Simulation summary

## LuO6Sr2W (space group C2/m), +6.75% [100]/[010] shear strain
PBEsol results
density of states within about 0.2 eV of the Fermi level: 0.337 states/eV per atom
energy relative to the unstrained cell: 10.04 meV/atom
shear stress: 3.982 GPa

## MoN4Ti3 (space group P-6m2), at the lattice parameters of W3MoN4
r2SCAN results
density of states within about 0.2 eV of the Fermi level: 0.631 states/eV per atom

## Al2Se4Sr (space group Cccm)
AM05 results
theoretical smallest direct gap: 3.071 eV

## Al3InPAsSb2 (space group Cm)
HSE06 results
hole mass (harmonic mean over directions): 0.203 m_e
energy of mixing from In4PAsSb2 and Al4PAsSb2 in the Cm structure: 30.55 meV/atom

## Ba2BiO6Sb (space group R-3), under biaxial strain of +2% in the (0001) plane, other dimensions fixed
r2SCAN results
theoretical band gap: 2.3 eV

## F6MgRh (space group R-3)
HSE06 results
theoretical band gap: 2.2 eV

## F6MnNi (space group R-3)
PBEsol results
remark: without LO-TO splitting
top optical phonon: 565 cm-1

## Na2TiF6 (space group P-31m)
HSE06 results
theoretical band gap: 7.3 eV

## At4Cd4Cl3F (space group I-42m)
BEEF-vdW results
theoretical smallest direct gap: 0.644 eV

## Ba2CuSn2Zn (space group P-6m2)
LDA results
density of states within about 0.2 eV of the Fermi level: 0.545 states/eV per atom

## Hg2MgPbS2Te2 (space group C2)
MVS results
hole mass (harmonic mean over directions): 1.123 m_e

## AgSe3SrY (space group Cmcm)
HSE06 results
remark: without LO-TO splitting
top optical phonon: 192 cm-1

## 3R-tantalum disulfide, under biaxial strain of +2% in the (0001) plane
r²SCAN+rVV10 results
density of states within about 0.2 eV of the Fermi level: 0.805 states/eV per atom
mean Fermi velocity: 2.483 10⁵ m/s
energy relative to the unstrained cell: 12.87 meV/atom
mean in-plane stress, positive in tension: 5.222 GPa

## FLiSSr (space group P4/nmm)
r2SCAN results
energy of formation: -2.8 eV/atom

## Si7C (space group Pmm2)
SevenNet-0 (machine-learned potential) results
volume: 17 Å³/atom

## Fe2Na2OTe2 (space group I4/mmm)
PBEsol results
net moment: 1.1 μB/atom